Calculated properties

Compound, Space group, Case, Functional, Remark, Largest atomic spin magnetic moment [Bohr magnetons]
cubic ReK2Br6, Fm-3m, -2% biaxial strain in the (111) plane, HSE06@PBE, not the ground state, 2.205